Calculated properties

We ran r²SCAN on the (100) surface of MgGa2Al2 (I4/mmm) (6.2 Å film) (remark: doubtful) and found that its work function φ is 4.45 eV.

We ran GGA-PBEsol on the (010) surface of Ru3Pt2Ni (Cm) (6.8 Å film) and found that its surface energy per unit area is 3.01 J/m².

We ran HSE03 on the (110) surface of ScAg4 (I4/m) (9.2 Å film) (remark: doubtful: it includes the strain energy of another functional's geometry) and found that its surface energy per unit area is 1.17 J/m².

When TiNiAl2 (P3m1) is calculated with PET-OMat-S (machine-learned potential), the V/N is 14.7 A^3/atom.

We ran r2SCAN+D3(BJ)-ATM on the Te_Br defect in Sr₂CuO₂Br (R3̄m) (site fraction 1/4) and found that its calculated widest gap in the density of states around EF is 2.830 eV and its calculated electronic gap between occupied and empty levels is 0.000 eV.

When a (0 1 0) slab of SrGaTaO₅ (C2/c) (9.2 Å thick film) is calculated with N12-SX, the calculated band gap is 2.92 eV.

When Nb₆SnPb (Pm3̄) is calculated with LDA, the electronic density of states near the Fermi level (within about 0.4 eV) is 1.139 states/eV per atom, the E_mix (ref. Nb₃Sn and Nb₃Pb, both Pm3̄n) is -1.903 meV/atom and the max. Γ phonon freq. (computed cell) is 209.2 cm-1.

When a neutral Mg vacancy (next to 4 S) in Mg2Cd2S3Se (Cm) (32-atom cell) is calculated with HSE, the calculated widest gap in the density of states around EF is 1.893 eV, the calculated electronic gap between occupied and empty levels is 0.130 eV, the total magnetization of the cell is 2 Bohr magnetons and the largest on-site spin moment is 0.389 Bohr magnetons.